DFT results

Task: estimate the RPBE//rev-vdW-DF2 result for NH3* → NH2* + H* on Mo(110) precovered with 8.9 Cl/nm² (1.12 nm² cell) (remark: the layer rearranges into a higher form than its reference, and a lower one may exist; the barrier may be too high, as the path starts above the reactants' lowest state).
Answer: reverse reaction barrier with respect to separately adsorbed products 1.21 eV